Simulation summary

We ran DFT-HSE06 on interstitial H in 2H-WSe2 (P63/mmc) and found that its distance from the H atom to its nearest neighbour, W (charge 0) is 1.83 Å.